Calculated properties

Within rev-vdW-DF2, CCHCHC adsorbed on Rh(111) is found to have a nearest-neighbour C_ads–Rh_surf distance of 1.96 angstrom, a longest C-C bond length in the adsorbate of 1.46 angstrom and a C–H bond distance in the adsorbate of 1.09 angstrom.
Within rev-vdW-DF2, CH$_{3}$CHCH$_{2}$ on Al/Rh-terminated RhAl(110) is found to have a nearest-neighbour C_ads–Rh_surf distance of 2.24 angstrom, a length of the longest C-H bond within the adsorbed species of 1.10 angstrom and a longest C-C bond length in the adsorbate of 1.51 angstrom.